{"formula": "InScGe₂O₇", "sg": "C2", "case": "C2-ordered, unlike-pair fraction 33%", "xc": "PBEsol", "energy relative to the C2 order with 100% unlike pairs [meV/atom]": 0.903}
{"formula": "In2AlGaS4", "sg": "P1", "xc": "r2SCAN", "energy relative to the C2 order with 100% unlike pairs [meV/atom]": -0.590}
{"formula": "CsRbIn₂Br₄", "sg": "C2", "case": "C2-ordered, unlike-pair fraction 67%", "xc": "PBEsol", "energy relative to the C2 order with 100% unlike pairs [meV/atom]": -2.535}
{"formula": "K₂AlGaSe₄", "sg": "C2", "case": "C2-ordered, unlike-pair fraction 33%", "xc": "PBEsol", "energy relative to the C2 order with 100% unlike pairs [meV/atom]": -1.053}
{"formula": "Sn₂SSeTe₂", "sg": "C2", "case": "C2-ordered, unlike-pair fraction 50%", "xc": "r2SCAN", "remark": "doubtful: it includes the strain energy of another functional's geometry", "energy relative to the C2 order with 100% unlike pairs [meV/atom]": 1.497}